Calculated properties

amorphous SiO2 with 4.1 Si-CH3 per nm², O atom (in OH; bonded to H, and to C of the surface; accepting an H bond from O, donating an H bond to O) of reacted H2O2 (split into OH (on Si) and CH4O (with CH3 from the slab, with no bond to the surface)), coverage 0.69 per nm² | PBEsol ΔSCF on r²SCAN+rVV10 geometries (remark: not checked against measurements; one small patch, and a learned potential made the glass; other products may be lower) | core-level O 1s binding-energy shift (relative to O bonded to H and O in gaseous H2O2): -2.79 eV
W (Im-3m, no. 229), ledge along [001] on the (110)-oriented surface, unreconstructed monatomic step, vicinal (210) surface, terrace width 6.7 Å, W atom with coordination number 10 (cutoff 3.28 Å) | DFT-PBEsol | outward displacement from the bulk site (normal to the vicinal surface): -0.06 Å | mean change in its bond lengths from the bulk: -1.6 % | centre of its occupied d states (relative to the Fermi level): -2.57 eV
MoSi2 (I4/mmm, no. 139), (100) surface plane, C11b phase, slab thickness 16.0 Å, relaxed with 1×1 periodicity, interlayer distance at the cut 1.60 Å, Mo and Si exposed on each side, for the highest-lying surface Si | DFT (r2SCAN) | outward displacement from the bulk site: -0.09 Å | lateral displacement from the bulk site: 0.09 Å | Bader charge: -0.08 e | shortest Si-Si distance: 2.516 Å
InPd2La2 (P4/mbm, no. 127), after r2SCAN structural relaxation | r²SCAN + SOC + Boltzmann transport with a constant mean free path (remark: the same calculation in r2SCAN missed its lab check; the mean Hall coefficient's sign depends on the scattering that is assumed) | ordinary weak-field Hall coefficient at 295 K (negative if electron-like) (field along a): 0.931 ×10⁻¹⁰ m³/C | ordinary weak-field Hall coefficient at 295 K (negative if electron-like) (field along c): 3.05 ×10⁻¹⁰ m³/C | ordinary weak-field Hall coefficient at 295 K (negative if electron-like) (averaged over directions): 1.64 ×10⁻¹⁰ m³/C
zinc-blende SiGe (F-43m), Br migration by the interstitial mechanism, an ordered alloy, path: the lowest for long-range travel, charge +1 | DFT (r2SCAN) (remark: a rival form or path lies close; an unconfirmed saddle; not checked against measurements) | lowest principal value of the saddle's elastic dipole less the ground state's orientation average (positive if it expands the crystal): -4.0 eV | middle principal value of the saddle's elastic dipole less the ground state's orientation average (positive if it expands the crystal): 1.6 eV | highest principal value of the saddle's elastic dipole less the ground state's orientation average (positive if it expands the crystal): 8.2 eV
polar orthorhombic (Pca21) ZrO2 with Ti on 6.25% of the cation sites, clamped to the polar phase's (111) plane at +2% biaxial strain, in its own lowest orientation, one quasi-random Zr30Ti2O64 cell | DFT (LDA) (remark: not checked against measurements) | energy relative to the polar Pca21 film: 0.0 meV per formula unit
gas-phase dissociation SiMeBr3⁺ → SiBr3 + CH3⁺ | ωB97M-V//ωB97X-D3(BJ) (remark: not checked against measurements) | dissociation energy at 0 K: 3.61 eV
2×1-reconstructed Si(100) with both atoms of each dimer terminated by one H apiece, reaction Si-H* + Ru(EtCp)(dmpd) → Si-Ru(EtCp)* + Hdmpd (Ru(EtCp)(dmpd) = (2,4-dimethylpentadienyl)(ethylcyclopentadienyl)ruthenium), slab cell with a surface area of 1.18 nm² | optB88-vdW//r²SCAN+rVV10 (remark: r2SCAN+rVV10 missed its lab check on barriers; crowded by its periodic images) | activation barrier (from the adsorbed state): 1.52 eV | transition-state energy (relative to the separated reactants): 0.65 eV
a single Cu adatom on bare TiC(100) | transition-state theory on r²SCAN+rVV10 (remark: this method missed its lab check on barriers) | rate per path of hopping in the easiest direction (25 °C): 2.9e+08 s⁻¹ | rate per path of hopping in the easiest direction (100 °C): 1.3e+09 s⁻¹ | rate per path of hopping in the easiest direction (250 °C): 7.8e+09 s⁻¹ | rate per path of hopping in the easiest direction (400 °C): 2.1e+10 s⁻¹
CoSi(100) slab with one Ru atom substituted at the Si site 3.0 Å below its Co/Si-terminated surface | RPBE on rescaled rev-vdW-DF2 geometries (remark: the same calculation in rev-vdW-DF2 missed its lab check on pure metals; the clean slab may be magnetic) | substitution energy (Ru taken from solid Ru, Si returned to solid Si): 2.54 eV
p(2×2)-O/Ir(111) (0.25 ML, fcc hollow), surface Ir atom (bonded to 9 Ir, and to C of the adsorbate; 1.2 Å below the adsorbate-free surface's top heavy atom) beside intact adsorbed aniline, coverage = 0.98/nm2 | RPBE ΔSCF on r²SCAN+rVV10 geometries (remark: its lab check passed, but had no case like this; a bond of the surface opens) | core-level Ir 4f7/2 binding energy (from the Fermi level, calibrated to one measured line): 60.39 eV | core-level Ir 4f7/2 binding-energy shift (relative to the substrate's own line): -0.41 eV
EtOH adsorbed on fluorinated β-Ga2O3(010), with 2.9 terminal F and 8.7 bridging F per nm², coverage 0.73 per nm², intact | r²SCAN+rVV10 (remark: the surface is metastable, as it has a lower form) | net Bader charge on the adsorbate: 0.12 e | vacuum level shift on adsorption: -0.70 eV
ZnGaInO4 (P2/m, no. 10), cobalt substituting for gallium, ordered cation arrangement, most stable geometry at each charge q | DD-r²SCAN (remark: the spin is unsure; the supercell may bias an open shell's anisotropy; not checked against measurements) | slope of the formation energy with tensile biaxial strain in the (001) plane (charge +1, Fermi level at the valence band top): -2 meV/% | slope of the formation energy with tensile strain under uniaxial stress along [100] (charge +1, Fermi level at the valence band top): -13 meV/%
monoclinic (P21/c) ZrO2 with Ge on 6.25% of the cation sites, stress-free, one quasi-random Zr30Ge2O64 cell | HSE06 on r²SCAN+rVV10 geometries (remark: not checked against measurements) | energy relative to the polar Pca21 phase: -55.8 meV per formula unit
m-ZrO2, sulfur substituting for oxygen, charge state +2, at the O site coordinated by 3 Zr at 2.05–2.16 Å | DFT (r2SCAN) (remark: such values missed their lab check) | initial-state O 1s binding-energy shift from the perfect crystal (one atom 4.3 Å from the defect's centre): 0.52 eV | initial-state O 1s binding-energy shift from the perfect crystal (one atom 4.6 Å from the defect's centre): 0.52 eV
GaN, defect pair of a nitrogen vacancy and silicon substituting for gallium, net magnetization 1 μB (q = +1), 0 μB (q = 0) | hybrid DFT (HSE06) (remark: the pair isn't bound at some charges; such energies were too low in their lab check) | vertical photoionization energy (electron release from charge 0): 1.35 eV | vertical emission energy if radiative (hole capture at charge 0): 1.86 eV